sodium and indium co-doped zinc blende ZnO, 4.17 at.% Na and 4.17 at.% In on the cation sublattice, fully relaxed, single Zn44Na2In2O48 SQS | DFT (r2SCAN) (remark: not checked against measurements) | energy relative to the wurtzite phase: 30.4 meV per formula unit